Calculated properties

ordered Mg1.5Zn0.5ScAu in P-4m2 by GGA-PBEsol → density of states within about 0.4 eV of the Fermi level 0.493 states/eV per atom